Calculated properties

4H-silicon carbide [P63mc], Zn atom occupying a Si lattice site (Zn_Si), polytype 4H, site Si_h, q = -2, N_def = 1E20 cm^-3, carrier scattering excluded, direction-averaged by r2SCAN + T-matrix and Boltzmann transport (remark: this method missed its lab check on dopants that give free carriers; the defect's scattering is probably a little low) → κph at room temperature for a 20 nm phonon-boundary scattering length 25.1 W/m·K, κph at room temperature for a 100 nm phonon-boundary scattering length 53.8 W/m·K, κph at room temperature for a 1000 nm phonon-boundary scattering length 96.5 W/m·K